| compound | symmetry | method | lowest zone-center optical phonon frequency (negative if imaginary) [cm-1] |
|---|---|---|---|
| 3R-WS2 | R3m | PET-OMat-S+D3(BJ) (machine-learned potential) | 292.9 |